| crystal | space group | system | theory | remark | hole mass (harmonic mean over directions) [m_e] | experiment |
|---|---|---|---|---|---|---|
| InN2Sc | P3m1, No. 156 | 4:4 superlattice | r2SCAN meta-GGA | - | 0.993 | - |
| SSeTe2Zn4 | P3m1, No. 156 | 1:1 superlattice | WC | doubtful: the gap is so narrow that the bands may be inverted | 0.177 | - |
| BaSrTi2O6 | P4/mmm | 1 + 1 superlattice | GLLB-SC | doubtful | 1.140 | - |
| AlBrInP | Pm, No. 6 | 2:2 superlattice | DFT (PBEsol) | - | 0.581 | - |
| wurtzite AlP | P63mc | - | DFT (PBE) | - | 0.439 | - |
| beta-tellurium(VI) oxide | - | - | r2SCAN meta-GGA | - | 2.682 | - |
| Mo2SeTe7W2 | Pm, No. 6 | 1:1 superlattice | rev-vdW-DF2 | doubtful | 1.646 | - |
| SSeSn2 | Pmc21, No. 26 | - | r2SCAN meta-GGA | - | 0.613 | - |
| CdSSeZn | Pmm2, No. 25 | 3:3 superlattice | DFT (PBE) | - | 0.261 | - |
| RbSnBr3 | Pm-3m | - | PBE+D3(BJ) | - | 0.034 | - |
| galena (lead sulphide) | - | - | DFT-LDA | doubtful: the gap is so narrow that the bands may be inverted | 0.109 | hole mass 0.1 m_e (approximate) |
| M-type lutetium orthotantalate | - | - | SCAN | - | 1.892 | - |
| HgS2Zn | P3m1, No. 156 | - | PBE+D3(BJ) | - | 0.200 | - |
| alpha-cristobalite gallium(III) phosphate | - | - | DFT-LDA | doubtful | 3.284 | - |
| AlGaIn4N6 | Pm, No. 6 | 1:1 superlattice | PBE+D3 | doubtful: the gap is so narrow that the bands may be inverted | 0.097 | - |
| Cd3SSeTe | Pmm2, No. 25 | 2:2 superlattice | RPBE | - | 0.350 | - |
| ZrTiO4 (zirconium titanate) | P21212, No. 18 | - | DFT (PBEsol) | doubtful | 1.926 | - |
| chalcopyrite silver aluminum ditelluride | - | - | DFT-LDA | - | 0.218 | - |
| Ga2InO6Sc | P-3m1, No. 164 | 1:1 superlattice | DFT (PBE) | - | 2.034 | - |
| As2FeGaO6 | R3m, No. 160 | - | DFT (PBE) | not the ground state; doubtful | 1.556 | - |
| MgO4Sc2 | I4/mmm, No. 139 | - | DFT (PBEsol) | - | 1.055 | - |
| cubic perovskite strontium zirconium oxide | - | - | DFT (PBE) | doubtful | 1.290 | - |
| GeK2Sb2Sn | P3m1, No. 156 | 1:1 superlattice | TPSS | doubtful: the gap is so narrow that the bands may be inverted | 0.299 | - |
| zincblende gallium mononitride | F-43m, No. 216 | - | DFT (PBE) | - | 0.305 | GaN (hexagonal, P63mc): hole mass 0.6 m_e (298 K) |
| BaO4Sr | P4/mmm, No. 123 | 1:1 superlattice | r2SCAN meta-GGA | - | 2.646 | - |
| defect chalcopyrite HgGa2S4 | I-4 | - | DFT (PBEsol) | - | 0.375 | - |
| Ga4P3As | Amm2 | - | DFT (PBE) | - | 0.159 | - |
| PbS2Sn | P21/m, No. 11 | 4:4 superlattice | rev-vdW-DF2 | - | 0.326 | - |
| Li2NbO7SrTa | I4mm, No. 107 | 1:1 superlattice | revPBE | - | 1.614 | - |
| Br2Cl2Zr | P2, No. 3 | 2:2 superlattice | DFT-LDA | doubtful | 1.651 | - |
| BrClCsISn | Pmmm, No. 47 | 1:1 superlattice | MS2 | - | 0.046 | - |
| F2I2PbSn | P4mm, No. 99 | - | DFT-LDA | - | 0.657 | - |